Simulation summary

| crystal | space group | case | functional | remark | result |
|---|---|---|---|---|---|
| rhombohedral BaTiO3 | R3m | +2% biaxial strain in the (0001) plane | DFT-PBE | - | energy relative to the unstrained cell 8.170 meV/atom; mean in-plane stress, positive in tension 4.876 GPa |
| orthorhombic Ni9Pt2Fe | Cmmm | under biaxial strain of +3% in the (001) plane | EAM (force field) | - | energy relative to the unstrained cell 9.536 meV/atom; mean in-plane stress, positive in tension 4.029 GPa |
| B31 nickel monosilicide | - | under biaxial strain of +0.5% in the (001) plane | MACE-MPA-0 (machine-learned potential) | - | energy relative to the unstrained cell 0.473 meV/atom; mean in-plane stress, positive in tension 1.244 GPa |
| monoclinic ordered Sb2Te1.5Se1.5 | Cm | (001) in-plane biaxial strain of -2.25%, no out-of-plane cell relaxation | DFT (LDA) | doubtful | energy relative to the unstrained cell 10.48 meV/atom |
| tetragonal niobium monophosphide | I4_1md | uniaxial ε_[110] = +1.6%, ε_⊥ = 0 | DFT-PBEsol | - | energy relative to the unstrained cell 5.189 meV/atom; uniaxial stress, positive in tension 6.925 GPa |
| Sb2Ge3O9 | - | atomically thin sheet, ΔL/L_0 = +1.5% along the in-plane direction orthogonal to a shortest lattice vector, other dimensions clamped | DFT-r2SCAN | - | energy relative to the unstrained cell 0.316 meV/atom; uniaxial stress, positive in tension 0.334 N/m |
| rhombohedral YLiPCl | R3m | (0001) in-plane biaxial strain of +2.25%, no out-of-plane cell relaxation | PET-MAD-S 1.6+D3(BJ) (machine-learned potential) | - | energy relative to the unstrained cell 7.833 meV/atom; mean in-plane stress, positive in tension 2.481 GPa |
| KNaGeF6 | F-43m | -0.5% biaxial strain in the (001) plane | PET-MAD-S 1.6+D3(BJ) (machine-learned potential) | - | energy relative to the unstrained cell 0.209 meV/atom; mean in-plane stress, positive in tension -0.503 GPa |
| Cd3SSeTe | P3m1 | -3% biaxial strain in the (11-20) plane, other dimensions held | PET-OMAD-S (machine-learned potential) | - | energy relative to the unstrained cell 19.18 meV/atom; mean in-plane stress, positive in tension -3.775 GPa |
| ZrTiN2 | P-6m2 | -1.5% biaxial strain in the (0001) plane | PET-OMAD-S (machine-learned potential) | - | energy relative to the unstrained cell 8.315 meV/atom; mean in-plane stress, positive in tension -8.499 GPa |
| h-BN | P63/mmc | +1% biaxial strain in the (0001) plane, other dimensions held | DFT (LDA) | - | energy relative to the unstrained cell 5.942 meV/atom; mean in-plane stress, positive in tension 10.82 GPa |
| rhombohedral Nb2Ti2HfN5 | R3m | uniaxial strain ∥ [0001]: +1% | DFT-PBE | - | energy relative to the unstrained cell 1.139 meV/atom; uniaxial stress, positive in tension 3.463 GPa |
| trigonal HgCd2S2Se | P3m1 | (0001) in-plane biaxial strain of +1.6%, no out-of-plane cell relaxation | Stillinger-Weber (force field) | - | energy relative to the unstrained cell 5.904 meV/atom; mean in-plane stress, positive in tension 2.216 GPa |
| tetragonal GeSi5 | I-4m2 | under biaxial strain of -1.5% in the (001) plane | Tersoff (force field) | - | energy relative to the unstrained cell 4.194 meV/atom; mean in-plane stress, positive in tension -2.210 GPa |
| trigonal TaSiC2 | P3m1 | under biaxial strain of +0.5% in the (10-10) plane | SevenNet-l3i5 (machine-learned potential) | - | energy relative to the unstrained cell 0.626 meV/atom; mean in-plane stress, positive in tension 1.613 GPa |
| monoclinic ordered Hf0.5Ti0.5GeSi | C2 | uniaxial strain ∥ [001]: -1.6% | SevenNet-0 (machine-learned potential) | - | energy relative to the unstrained cell 2.332 meV/atom; uniaxial stress, positive in tension -2.929 GPa |
| tetragonal ordered Zn2Ge0.5Si0.5O4 | I-4 | uniaxial ε_[001] = +1.5%, ε_⊥ = 0 | DFT-PBEsol | - | energy relative to the unstrained cell 0.845 meV/atom; uniaxial stress, positive in tension 2.456 GPa |
| orthorhombic ordered Ta0.5Nb0.5P | Imm2 | uniaxial strain ∥ [010]: -0.5% | DFT-PBEsol | - | energy relative to the unstrained cell 0.350 meV/atom; uniaxial stress, positive in tension -1.383 GPa |
| nickeline (nickel monoarsenide) | - | uniaxial ε_[11-20] = +2.25%, ε_⊥ = 0 | PET-MAD-S 1.6 (machine-learned potential) | - | energy relative to the unstrained cell 4.478 meV/atom; uniaxial stress, positive in tension 4.501 GPa |
| orthorhombic Sn2PbSrO6 | Amm2 | uniaxial ε_[010] = +3%, ε_⊥ = 0 | MACE-MPA-0 (machine-learned potential) | - | energy relative to the unstrained cell 7.539 meV/atom; uniaxial stress, positive in tension 5.498 GPa |
| orthorhombic In7NP3As3 | Imm2 | (001) in-plane biaxial strain of +1.5%, no out-of-plane cell relaxation | SevenNet-l3i5+D3(BJ) (machine-learned potential) | - | energy relative to the unstrained cell 5.166 meV/atom; mean in-plane stress, positive in tension 2.146 GPa |
| ordered Hf0.75Ti0.25Se2 | - | atomically thin sheet, ΔL/L_0 = +1% along the in-plane direction orthogonal to a shortest lattice vector, other dimensions clamped | DFT-PBE | - | energy relative to the unstrained cell 0.848 meV/atom; uniaxial stress, positive in tension 0.678 N/m |
| orthorhombic Ga2PdLa | Cmmm | uniaxial ε_[001] = -3%, ε_⊥ = 0 | MACE-MPA-0 (machine-learned potential) | - | energy relative to the unstrained cell 5.623 meV/atom; uniaxial stress, positive in tension -2.783 GPa |
| orthorhombic Na2KCl3 | Immm | uniaxial strain ∥ [100]: +1% | AM05 | - | energy relative to the unstrained cell 0.234 meV/atom; uniaxial stress, positive in tension 0.284 GPa |